Relaxed structures from a DFT study of a free-standing (110) film of 6 cation layers cut from tetragonal (P42/nmc) Hf0.5Zr0.5O2; indexed on a 3.6 × 3.6 × 5.2 Å cell, Hf and Zr in alternate planes, at +3% biaxial strain, bare

They can include metastable forms, forms that only their symmetry keeps from distorting, and reference structures, such as a clean host or a free molecule. Many lattices were held, and may come from another functional. Learned potentials proposed many of the starting structures, and made any amorphous part.

A film (6 Hf, 24 O and 6 Zr atoms), relaxed in r2SCAN+rVV10:
36
Lattice="5.2143 0 0 0 5.336 0 0 0 28.8" pbc="T T F"
O 0.48 1.255 7.016
O 3.311 3.958 7.268
Zr 1.727 5.302 7.867
Hf 4.486 2.596 8.08
O 3.056 1.257 8.614
O 0.877 3.675 8.944
O 0.708 0.87 9.569
O 3.75 3.34 9.951
Hf 2.174 2.045 10.432
Zr 5.065 4.688 10.769
O 3.539 0.762 11.284
O 1.389 3.56 11.681
O 1.116 0.984 12.053
O 4.158 3.841 12.562
Zr 2.728 0.022 13.061
Hf 0.359 2.533 13.351
O 4.483 0.778 13.973
O 1.542 4.116 14.35
O 1.975 1.575 14.385
O 4.567 3.095 15.113
Zr 0.059 5.152 15.566
Hf 2.67 2.859 15.846
O 3.414 4.828 16.31
O 0.963 1.197 16.831
O 1.244 3.913 17.174
O 3.572 1.848 17.385
Zr 2.47 0.149 18.111
Hf 0.033 2.613 18.24
O 4.043 4.238 18.848
O 1.608 1.742 19.199
O 1.804 4.715 20.039
O 4.514 2.026 20.133
Hf 3.332 3.569 20.777
Zr 0.808 0.93 20.987
O 4.555 4.84 21.627
O 2.057 2.244 21.784

A film (6 Hf, 24 O and 6 Zr atoms), relaxed in r2SCAN+rVV10:
36
Lattice="5.2143 0 0 0 5.336 0 0 0 29" pbc="T T F"
O 3.571 4.787 6.991
O 0.972 2.08 7.125
Hf 4.811 3.517 7.841
Zr 2.216 0.777 7.917
O 3.742 1.964 8.641
O 1.116 4.557 8.704
O 4.04 4.253 9.636
O 1.547 1.446 9.876
Hf 3.106 2.637 10.523
Zr 0.412 5.185 10.694
O 1.823 3.882 11.467
O 4.011 1.111 11.573
O 4.474 3.772 12.021
O 1.3 0.897 12.461
Zr 2.856 4.925 13.054
Hf 5.052 2.152 13.202
O 3.235 2.99 13.98
O 4.271 0.513 14.208
O 1.664 4.825 14.791
O 0.628 2.348 15.019
Hf 2.445 3.187 15.797
Zr 0.249 0.413 15.945
O 3.907 4.443 16.538
O 1.866 1.568 16.979
O 1.403 4.228 17.426
O 4.43 1.458 17.531
Zr 3.019 0.156 18.305
Hf 0.499 2.703 18.477
O 4.156 3.897 19.123
O 1.433 1.088 19.365
O 3.728 0.789 20.293
O 1.14 3.381 20.356
Zr 4.83 4.57 21.081
Hf 2.209 1.829 21.157
O 3.585 3.267 21.873
O 0.97 0.56 22.009

A film (6 Hf, 24 O and 6 Zr atoms), relaxed in r2SCAN+rVV10:
36
Lattice="5.2143 0 0 0 5.336 0 0 0 29" pbc="T T F"
O 3.269 4.588 6.979
O 0.672 1.884 7.112
Hf 4.511 3.318 7.826
Zr 1.916 0.579 7.902
O 3.445 1.761 8.629
O 0.812 4.363 8.684
O 3.744 4.048 9.625
O 1.25 1.242 9.867
Hf 2.813 2.431 10.512
Zr 0.111 4.983 10.68
O 1.528 3.685 11.437
O 3.707 0.898 11.565
O 4.179 3.554 12.015
O 0.991 0.686 12.457
Zr 2.545 4.703 13.042
Hf 4.737 1.926 13.199
O 2.902 2.751 13.942
O 3.953 0.285 14.201
O 1.333 4.573 14.758
O 0.284 2.108 15.043
Hf 2.118 2.93 15.763
Zr 5.165 0.166 15.94
O 3.586 4.195 16.496
O 1.64 1.266 16.932
O 1.123 3.971 17.401
O 4.301 1.114 17.664
Zr 2.723 5.144 18.278
Hf 0.324 2.405 18.552
O 4.098 3.789 19.089
O 1.868 1.382 19.428
O 1.863 4.274 20.176
O 4.755 1.719 20.406
Hf 3.418 3.15 20.992
Zr 0.947 0.507 21.193
O 4.626 4.471 21.809
O 2.192 1.807 22.021

A film (6 Hf, 24 O and 6 Zr atoms), relaxed in r2SCAN+rVV10:
36
Lattice="5.2143 0 0 0 5.336 0 0 0 28.8" pbc="T T F"
O 3.24 4.182 6.992
O 0.679 1.441 7.286
Hf 4.472 2.909 7.865
Zr 1.956 0.127 8.049
O 3.425 1.428 8.769
O 0.723 3.95 8.751
O 3.547 3.817 9.59
O 1.348 0.703 10.033
Hf 2.673 2.25 10.587
Zr 5.143 4.672 10.693
O 0.921 2.963 11.363
O 3.839 0.911 11.617
O 3.652 3.528 12.085
O 0.775 5.305 12.535
Hf 0.031 1.974 12.974
Zr 2.667 5.019 13.217
O 1.946 1.73 13.69
O 4.126 0.695 14.464
O 4.647 3.184 14.494
O 1.92 4.057 14.804
Hf 2.943 2.288 15.488
Zr 0.148 4.796 15.709
O 1.511 0.99 16.274
O 3.764 3.856 16.73
O 3.933 1.297 17.197
O 1.094 3.961 17.408
Zr 2.439 0.024 18.103
Hf 4.907 2.751 18.27
O 1.25 1.536 18.901
O 3.988 4.377 19.151
O 4.27 2.077 20.142
O 1.725 4.709 20.123
Zr 0.595 0.9 20.882
Hf 3.22 3.644 20.958
O 1.834 2.216 21.664
O 4.467 4.908 21.808
